Simulation summary

According to DFT-HSE06, Rh3PtGa2 (space group P2/m) (+2% biaxial strain in the (001) plane) has a theoretical band gap E_g of 0.0 eV.

According to DD-r2SCANH+SOC, ordered CuGa0.5Al0.5O2 (space group Pmma) has a theoretical E_g (direct) of 3.486 eV.

According to RPA@r2SCAN, KSePS (space group Cc) (remark: doubtful: it includes the strain energy of another functional's geometry) has a ΔH_f of -0.8 eV/atom.

According to DFT-PBEsol, Ti3C2N (space group Immm) (remark: doubtful: it relaxed to a cell whose proportions differ from the given one's by over 8%) has a density of states within about 0.4 eV of the Fermi energy of 0.263 states/eV per atom.

At the DFT-r2SCAN level, LaGaAl (space group Amm2) shows a density of states within about 0.4 eV of the Fermi energy of 0.545 states/eV per atom, an isotropically averaged Drude plasma energy of 3.773 eV and a direction-averaged ρλ of 18.30 10⁻¹⁶ Ω m².

According to optB88-vdW, half-Heusler CuMgBi has an atomic volume of 22 Å³/atom.

According to r2SCAN+D3(BJ), MgSnO3 (space group P21/m) (+3% biaxial strain in the (001) plane) has a wavenumber of the lowest-lying optical phonon at the Brillouin zone centre (negative if imaginary) of 94.68 1/cm.

At the SOGGA level, KTlSn2Br6 (space group R3) shows a wavenumber of the lowest-lying optical phonon at the Brillouin zone centre (negative if imaginary) of 33.25 1/cm.

At the DFT-HSE06 level, Ag2Zn (space group I4/mmm) (+2.4% biaxial strain in the (100) plane, other dimensions held) shows a density of states within about 0.2 eV of the Fermi energy of 0.247 states/eV per atom, a mean carrier speed at the Fermi energy of 13.35 10⁵ m/s, an elastic strain energy of 10.24 meV atom⁻¹ and an avg. in-plane stress (+ = tension) of 3.854 GPa.

At the DFT-PBEsol level, CuAgMnSbS4 (space group I-4) shows a ΔH_f of -0.3 eV/atom.

According to PET-MAD-S 1.6 (machine-learned potential), SrAgLaIn (space group P4mm) has a wavenumber of the lowest-lying optical phonon at the Brillouin zone centre (negative if imaginary) of 70.76 1/cm.

According to r2SCAN+SOC, Li2PdAl (space group F-43m) has a density of states within about 0.2 eV of the Fermi energy of 0.351 states/eV per atom and a mean carrier speed at the Fermi energy of 8.926 10⁵ m/s.

According to DFT-PBEsol, ordered Ge2.5Si0.5N4 (space group F-43m) (ε_biax = -0.75% in the (111) plane) has an atomic volume of 10 Å³/atom.

According to DFT-r2SCAN, ScAu2Zn (space group Fm-3m) has a theoretical band gap E_g of 0.0 eV.

According to r2SCAN+rVV10, alpha-SnSe (space group Pnma) (-1.6% uniaxial strain along [100]) has a distance from selenium to the furthest atom in its first coordination sphere of 2.765 angstrom and an average lateral strain of 0.438 %.

According to rev-vdW-DF2, CuAl5 (space group C2/m) has a density of states within about 0.4 eV of the Fermi energy of 0.381 states/eV per atom.

According to DFT-r2SCAN, GaAlP2 (space group Pmm2) has an ε(0) of 10.

According to DFT-PBEsol, ordered TaMoGe0.5Si0.5 (space group P4mm) has a density of states within about 0.2 eV of the Fermi energy of 0.735 states/eV per atom, an isotropically averaged Drude plasma energy of 4.460 eV, a basal-plane Drude plasma energy ħω_p of 5.110 eV, a Drude plasma energy ħω_p along the c axis of 2.729 eV, a direction-averaged ρλ of 11.11 10⁻¹⁶ Ω m² and a ρλ perpendicular to the c-axis of 8.833 10⁻¹⁶ Ω m².

According to DFT (LDA), CoCuPd8 (space group Cmmm) (pressure: 9 GPa) has a density of states within about 0.2 eV of the Fermi energy of 1.639 states/eV per atom, a spin polarisation near the Fermi level of -31.83 % and a highest spin magnetic moment among all atomic sites of 1.971 μB.

At the DFT-HSE06 level, WCo (space group P4/mmm) shows a theoretical band gap E_g of 0.0 eV.

According to PET-MAD-S 1.6 (machine-learned potential), Ba2Tl2O5 (space group Ima2) (ε_biax = -2.4% in the (001) plane) (remark: without LO-TO splitting) has a highest optical phonon frequency at Γ of 627 1/cm.

At the DFT-r2SCAN level, ZrMoAl6 (space group P4/mmm) shows an atomic volume of 16 Å³/atom.

According to DFT-PBEsol, RbKZnO2 (space group I4mm) (remark: without LO-TO splitting) has a highest optical phonon frequency at Γ of 756 1/cm.

According to PBEsol+DMFT, α-Co (space group P63/mmc) (+2% axial strain in the [1-100] direction) has a largest long-lived d-shell local moment in the paramagnetic state of 0.651 μB, a largest unscreened (instantaneous) d-shell local moment of 1.589 μB and a quasiparticle mass enhancement of 2.024.